Formula, Space group, System, Method, Remark, Result
gas-phase protonolysis NiCl2 + (CH3)3CNH2 → Ni((CH3)3CNH)Cl + HCl, -, -, collision-limit rate theory on r2SCAN-D4//ωB97X-D3(BJ), "the same calculation in ωB97M-V missed its lab check on rates; no saddle was found, and the real rate may be far lower; the pair may be trapped as a complex", log10 of an upper limit on the rate constant (cm³ molecule⁻¹ s⁻¹) at 100 °C in the high-pressure limit -17.3; log10 of an upper limit on the rate constant (cm³ molecule⁻¹ s⁻¹) at 200 °C in the high-pressure limit -15.6; log10 of an upper limit on the rate constant (cm³ molecule⁻¹ s⁻¹) at 300 °C in the high-pressure limit -14.6; log10 of an upper limit on the rate constant (cm³ molecule⁻¹ s⁻¹) at 400 °C in the high-pressure limit -13.8
monoclinic (P21/c) ZrO2 with Sn on 6.25% of the cation sites, -, "clamped to the polar phase's (001) plane at -2% biaxial strain, in its own lowest orientation, one quasi-random Zr30Sn2O64 cell", r2SCAN+rVV10, -, average Born effective charge of Sn 4.61 e; average Born effective charge of Zr 5.30 e; average Born effective charge of O -2.63 e
F-terminated m-ZrO2(-111) (18.0 F nm⁻²), -, "reaction Zr* + 4 F* + 4 CH3OH(g) → Zr vacancy + Zr(OCH3)4(g) + 4 HF(g) at a top Zr atom (originally bonded to 6 F; already out on the surface, 6.4 Å from its lattice site), in a rebuilt form of the surface, 1.33 nm² cell", ωB97M-V//r2SCAN+rVV10, "r2SCAN+rVV10 missed its lab check on which materials etch; the surface has many rebuilt forms, and lower ones may exist; the surface is metastable, as it has a lower form", "overall reaction energy, normalized per atom removed 4.38 eV"
Si2H6 adsorption on clean Ia-3 Y2O3(111), -, "coverage 0.52 per nm², reacted: split into SiH3 (on Y) and SiH3 (on O), 1 Si-Si bond opened", RPBE-D3//r2SCAN+rVV10, not checked against measurements; other products may be lower, "reaction energy for chemisorption from the gas, with reaction at the surface (negative = exothermic) -1.76 eV"
"Si-N bond breaking by acid hydrolysis (H3O⁺ in water, Si3N4 cluster model Si(OH)3-NHSiH3)", -, "4 further explicit waters, etchant at 1 mol/L, associative path", LC-ωPBE-D3(BJ)/SMD//B3LYP-D4, this method missed its lab check; ωB97M-V's Si-N barriers are far below those from measured etch rates, "activation free energy at 25 °C (largest rise from the reactants or any earlier minimum) 36.1 kJ mol⁻¹; log10 k (Eyring, per bond, k in s⁻¹, 25 °C, 1 M etchant) 6.5"
Ni2Al3, "P-3m1, #164", -, r²SCAN, not checked against measurements, area-normalized bulk ballistic conductance G_bal/A along [2-1-10] at room temperature 0.569 ×10¹⁵ S/m²
SiH2I* → SiH2* + I* on the Sc/Si-terminated ScSi(010) surface (lattice constants c < a < b), -, -, rev-vdW-DF2, -, r(Si···I) of the scissile bond in the transition structure 3.37 Å; magnitude of the imaginary frequency at the transition state in the rigid-slab approximation 246 cm-1; total net Bader charge of the adsorbed species in the TS geometry -1.20 e; zero-point energy correction to the forward activation energy -0.01 eV
amorphous 5:1:3 indium-gallium-zinc oxide, -, "H atom (neighbours In at 1.74 Å (which has 3 O), Zn at 1.98 Å (4 O), In at 2.34 Å (5 O); nearest O at 2.44 and 2.46 Å) at an O vacancy with one H 2.4 Å away (charge -1; as H on metal; the missing O was bonded to 2 In, 1 Ga and 1 Zn; the metals nearest to the vacant site are In at 1.5 Å, In at 1.8 Å, Zn at 2.6 Å, Ga at 2.9 Å and Zn at 3.7 Å)", LAK on r2SCAN geometries, "such values missed their lab check, which had only other elements; a learned potential made the glass; it may ionize in a larger cell; metals trap two of the electrons, and in HSE06 such forms are almost never as stable as charge +1", ²H quadrupolar coupling constant (C_Q) 0.065 MHz; asymmetry parameter η of the electric field gradient tensor 0.46
additional H atom in a-Ru80P20, -, "mean over cells, at the highest saddle of the easiest endless path", r²SCAN, a learned potential made the glass, first-neighbour distance of H 1.71 Å; number of nearest neighbours of H 3.7
(0001) surface of cobalt carrying 1.2 F per nm² on the terrace, -, "etch step *CoF + *F → CoF2(g) (the Co is an adatom, and takes F from the terrace), 0.84 nm² cell", rev-vdW-DF2//r2SCAN+rVV10, not checked against measurements; the open-shell product is less sure, energy cost of releasing the gaseous product from its lowest adsorbed form found 2.68 eV
hafnon (hafnium(IV) silicate), -, "Co replacing Hf (CoHf), charge -3, spin 1, about C2v symmetry, nucleus: Si with 4 O at 1.60 to 1.64 Å, 3.48 Å from the atom with the most spin, mean of 2 alike", DD-PBE0 on HSE06 geometries, the isotropic part lacks core polarization, ²⁹Si isotropic hyperfine coupling constant -1.58 MHz; axial spin-dipolar term b of the ²⁹Si A-tensor (A∥ = a_iso + 2b) -0.39 MHz
"freestanding (100)-oriented HfO2 thin film 4 cation layers thick, cut from the ferroelectric orthorhombic Pca2_1 phase", -, "polar axis c, with 2 H2O taken up on each face per 25 Å² cell", r2SCAN+rVV10, not checked against measurements; sensitive to the arrangement of H, "change in ionization potential relative to the bare film (from the bulk VBM, averaged over both surfaces) -1.70 eV"
a-InGaO (In:Ga = 1:5), -, "Ga atom (neighbours O at 1.81, 1.88 and 1.93 Å; nearest metal Ga at 2.79 Å; 1.62 Å from the defect) with the most spin in its sphere at an O vacancy with one H 3.0 Å away (charge 0; as H on metal; the missing O was bonded to 3 Ga; the metals nearest to the vacant site are Ga at 1.6 Å, Ga at 1.8 Å, Ga at 2.2 Å, Ga at 3.5 Å and Ga at 3.5 Å)", LAK on r2SCAN geometries, a learned potential made the glass; this form is never the stable one in HSE06, N_s↑ − N_s↓ in the atom's PAW sphere 0.107 electrons; α minus β p-electron population in the atom's PAW sphere 0.106 electrons; net spin of d character in the atom's projector augmented-wave sphere 0.011 electrons
isolated Mg adatom on Cu(111), -, -, transition-state theory on r2SCAN+rVV10, "this method missed its lab check on barriers; only a scale, as the barrier is under 3 kT", hopping rate per path in the easiest direction at 25 °C 8e+11 s⁻¹; hopping rate per path in the easiest direction at 100 °C 9.6e+11 s⁻¹; hopping rate per path in the easiest direction at 250 °C 1.2e+12 s⁻¹; hopping rate per path in the easiest direction at 400 °C 1.3e+12 s⁻¹
elementary step Al(CH3CH(CH2)CH3)2(Me-amd)* → Al(CH3CH(CH2)CH3)(Me-amd)* + CH3CH(CH2)CH3* over RuAl(110) with mixed Al/Ru termination, -, "Me-amd: N,N'-dimethylacetamidinate", RPBE//rev-vdW-DF2, this method puts whole depositions too far uphill, reaction energy for separately adsorbed reactants and products -0.81 eV
4H-carborundum, -, "vanadium replacing Si next to interstitial C, 4H polytype, charge 0, spin 1/2, on the quasi-cubic site of Si, about Cs symmetry, nucleus: Si with 4 C at 1.86 to 1.90 Å, 2.96 Å from the atom with the most spin, mean of 2 alike", HSE06, the isotropic part lacks core polarization, ²⁹Si isotropic hyperfine coupling constant -31.0 MHz; axial spin-dipolar term b of the ²⁹Si A-tensor (A∥ = a_iso + 2b) -2.14 MHz